compound & symmetry & system & theory & remark & result \\
\hline
Cl-covered Si(111) at 11.7 Cl atoms/nm², starting from the clean (2×2) reconstruction with adatoms and rest atoms & - & cell area 1.53 nm² & r²SCAN+rVV10 & a rebuilt layer, which a real surface needn't reach; this method missed its lab check on level shifts & E_VBM − E_vac for the upper half of the slab -6.16 eV; E_CBM − E_vac for the slab's top half -4.95 eV \\
α-quartz SiO2(0001) with 9.7 geminal SiOH/nm² & - & band of the antisymmetric Si-O stretch of O bonded to two Si (one mode per cell) at the reacting site after the step O-H* + SiMe3(NMe2) → O-SiMe3* + HNMe2, simulation cell of 1.4 nm² & GGA-PBEsol & such values missed their lab check in r2SCAN+rVV10; the product may have lower forms & harm. freq. 979 1/cm \\
monoclinic zirconia & P2_1/c & gallium incorporated on the zirconium sublattice (Ga_Zr), total magnetic moment 1 μB for q = 0 and 0 μB for q = -1 & HISS & the same atoms are lower as another defect; the host also self-traps holes; such values missed their lab check & Franck-Condon photoionization energy for hole release from charge 0 2.99 eV \\
intermediate complex in the ligand exchange MoBr4 + Al(CH3)3 → Mo(CH3)Br3 + Al(CH3)2Br in the gas phase & - & triplet, both the breaking and the forming bonds present & ωB97X-V & - & r_Mo–Al (extra reactant–reactant bond) 2.69 Å; order of the additional molybdenum-aluminum bond between the two reacting species from Mayer analysis 0.23; r_Mo–C (extra reactant–reactant bond) 2.59 Å; order of the additional molybdenum-carbon bond between the two reacting species from Mayer analysis 0.38; sum of Hirshfeld charges on the atoms of the first reactant -0.13 e; α minus β electron population on the first reactant's atoms 1.94 \\
Ta & Im-3m & Mo on Ta's site at the 1/2⟨111⟩ edge dislocation, Burgers vector 1/2⟨111⟩, line along ⟨112⟩, glide plane (110), one defect per 8.0 Å of line & GGA-PBEsol & - & shortest interatomic distance to Mo at the core 2.65 Å; Loewdin partial charge of the molybdenum atom at the dislocation core 0.09 e; distance r from the core center, most stable site 3.1 Å; excess Voronoi volume of its most stable site in the clean dislocation core -3.8 % \\
single interstitial Ni atom in a-SiOCN:H with 11% H & - & q = 0 e, averaged over the simulation cells & r²SCAN & the glass is a bond-switching model & Bader charge of Ni at the transition state of migration 0.19 e; total magnetic moment at the transition state of migration 0.0 μ_B; distance from Ni to its nearest atom at the transition state of migration 1.77 Å; strain energy of the glass at the transition state of migration 1.07 eV \\
thermal ALD of Al3Ti on Al-terminated Al3Ti(110) from Ti(N(CH3)2)2Cl2, then Al(CH3CH(CH2)CH3)3 & - & doses: 10 Pa for 2 s then 100 Pa for 10 s, with 5 s purges & a mean-field microkinetic model on optB88-vdW//rev-vdW-DF2 (worse than guessing on published processes) & this model missed its lab check; growth from the precursor alone may be false; the model has no sink for the precursor's carbon, so any that stays limits growth; saturation is unsure, as dense layers rebuild the surface; the cycles deposit an excess of the co-reactant's metal, with solid AlN favoured; the co-reactant alone keeps depositing its own metal; not yet steady & net number of Al atoms deposited per unit area per cycle at 200 °C 380 atoms/nm²; net number of Ti atoms deposited per unit area per cycle at 200 °C 0.12 atoms/nm²; net number of Al atoms deposited per unit area per cycle at 300 °C 4700 atoms/nm²; net number of Ti atoms deposited per unit area per cycle at 300 °C 0.016 atoms/nm² \\
tetragonal (P42/nmc) phase of ZrO2 doped with Sc on 12.5% of cation sites, with 3.12% of the O sites vacant for charge compensation & - & on a (111) polar-phase template at -2% epitaxial strain, in its own energetically favored orientation, one Zr28Sc4O62 quasirandom configuration & r²SCAN & the same calculation in r2SCAN+rVV10 missed its lab check & energy relative to the antipolar Pbca film -27.6 meV per formula unit \\
attack of H3PO4(aq) that breaks the Si–N bond of Si(OH)3-NHSiH3 (a cluster representing silicon nitride) & - & without additional explicit water molecules, etchant 1 mol L⁻¹, associative route & r²SCAN-D4/SMD//B3LYP-D4 & this method missed its lab check; ωB97M-V's Si-N barriers are far below those from measured etch rates & ΔG‡ at 25 °C (maximum rise in G from the reactants or any prior minimum) 24.5 kJ/mol; log10(k_Eyring/s⁻¹) per bond at 25 °C with 1 mol/L etchant 8.5 \\
amorphous In-Ga-Zn oxide (In:Ga:Zn = 4:1:1) & - & O atom (bonded to 1 In, 1 Ga and 1 Zn; 3.35 Å from the defect) at an O vacancy holding one H (charge +1; as H on metal; the missing O was bonded to 2 In, 1 Ga and 1 Zn; nearest metals Ga at 1.9 Å, In at 2.3 Å, Zn at 2.5 Å, In at 2.7 Å and In at 3.9 Å) & r²SCAN & such values missed their lab check; a learned potential made the glass & ¹⁷O QCC (C_Q) 5.83 MHz; asymmetry η_Q of the quadrupole coupling tensor 0.35 \\
clean W(110) & - & ordered monolayer of the carboxylic acid C12H22O2 (R-COOH → RCOO* + ½ H2, R = undec-10-enyl), 4.04 × 10¹⁴ molecules/cm², 2 per cell & rev-vdW-DF2 & this kind of calculation missed its lab check; a carboxylate has bent over, and binds through its carbon too & coating thickness t (highest atom of the surface before coating to highest atom of the monolayer, H ignored) 12.5 Å \\
the aqueous cleavage of the Al-Sb bond of AlCl2(H2O)-SbH2 (a cluster model of AlSb) by acid hydrolysis with H3O⁺ & - & 3 further explicit waters, etchant at 1 mol/L, hydrolysis & ωB97M-V/C-PCM//B3LYP-D4 & this method missed its lab check; the metal has fewer neighbors than in many solids, so may react far more easily than its film; the metal may hold too few waters; ωB97M-V's barriers on metals are below measured ones & ΔG‡ at 25 °C (maximum rise in G from the reactants or any prior minimum) 32.1 kJ/mol; log10(k_Eyring/s⁻¹) per bond at 25 °C with 1 mol/L etchant 7.2 \\
β-gallium oxide & - & oxygen self-interstitial (O_i), total magnetic moment 1 μB for q = +1 and 0 μB for q = 0 & HSE & - & offset ΔQ of the potential energy curve minima for charge states +1 and 0 3.29 amu^½ Å; peak atomic displacement for the +1/0 charge-state pair 0.36 Å \\
Ir(C2H4)2Cp adsorbed on Ir(111) precovered with 1.2 (Cp) per nm² & - & A = 1.61 nm² & r²SCAN+rVV10//rev-vdW-DF2 & the same calculation in rev-vdW-DF2 missed its lab check on clean surfaces; it binds differently on the clean surface & ΔE_ads relative to the clean surface (positive = weaker adsorption) 0.33 eV \\
rhodium aluminide & Pm-3m & K impurity, chemical potentials bounded by the elemental phases or spontaneous vacancy formation, competing compounds not considered & r²SCAN & this method missed its lab check; may not be converged with the cell's size; this route is in doubt & Q (V_Rh mechanism, equilibrium, Rh-rich, from the most stable site) 8.41 eV; equilibrium activation energy Q for diffusion via Rh vacancies in the Al-rich limit, measured from its lowest-energy site 3.09 eV \\
isolated N adatom on Os(0001) & - & - & transition-state theory on PBEsol with r²SCAN+rVV10's prefactor & the same calculation in r2SCAN+rVV10 missed its lab check on barriers & jump rate per path along the easiest diffusion direction at 25 °C 7.7e-05 s⁻¹; jump rate per path along the easiest diffusion direction at 100 °C 0.22 s⁻¹; jump rate per path along the easiest diffusion direction at 250 °C 1900 s⁻¹; jump rate per path along the easiest diffusion direction at 400 °C 300000 s⁻¹ \\